| Formula | Symmetry | System | Method | Remark | Result |
|---|---|---|---|---|---|
| V5Cr | P63/mmc | (10-10) surface, 12.8 Å film | r²SCAN+rVV10 | - | density of states within about 0.2 eV of the Fermi level 0.908 states/eV per atom |
| Al4Ga3P7 | Imm2 | Sn-on-Al substitution (Sn_Al) (site 1 of 2), 1 out of 8 | DFT (LDA) | doubtful: it includes the strain energy of another functional's geometry | substitution energy 2.01 eV |
| Ta3Zr2Ge4 (100) surface | P2_1/c | 13.0 Å thick film | DFT-PBEsol | - | surface energy 1.86 J/m² |
| gamma-CuTi-type AgTi | - | Cd-on-Ti substitution (Cd_Ti), 1 out of 16 | HISS | - | density of states within about 0.4 eV of the Fermi level 0.323 states/eV per atom |
| GaNiF6 | R-3 | - | DFT (r2SCAN) | doubtful | net moment 0.38 μB per atom |
| GaAgAuSc | - | (110) film, thickness of about 9 Å, with substitution of the outermost Ag by Cu | hybrid DFT (HSE06) | - | density of states within about 0.2 eV of the Fermi level 0.308 states/eV per atom |
| Sc2YSb3 (100) surface | I4/mmm | 8.4 Å thick film | DFT (LDA) | - | work function 4.06 eV |
| HfNiGe | Pnma | (010) surface, 9.6 Å film | PET-OMat-S (machine-learned potential) | - | surface energy 1.93 J/m² |
| InGaBAs3 | Imm2 | Cd substituting for In, 1 in 5 | r²SCAN+rVV10 | doubtful | net spin moment of the cell 0.481 μB; largest spin moment on one atom 0.058 μB |
| NaH3Co2Mo2O10 | C2/m | Cu-on-Co substitution (Cu_Co), 1 out of 4 | DFT-PBEsol | doubtful: the cell isn't fully relaxed | net spin moment of the cell 8.162 μB; largest spin moment on one atom 2.486 μB |
| SnNiRhLaSb (100) surface | P4/nmm | 6.6 Å thick film | r²SCAN+rVV10 | doubtful | density of states within about 0.2 eV of the Fermi level 0.690 states/eV per atom |
| langasite-type Ca3Ga3Si2TaO14 | - | N-on-O substitution (N_O) (next to 1 Ga and 1 Si), 1 out of 28 | hybrid DFT (HSE06) | - | calculated gap between filled and empty levels 3.027 eV; net spin moment of the cell 1 μB; largest spin moment on one atom 0.613 μB |